{"formula": "gallium nitride (GaN)", "case": "In–F defect pair (In_Ga–F_N), charge 0, atom: F with 3 Ga at 1.93 to 2.27 Å and 1 N at 2.50 Å, part of the defect", "xc": "r2SCAN", "ground-state partial charge on fluorine from Bader analysis [e]": -0.85}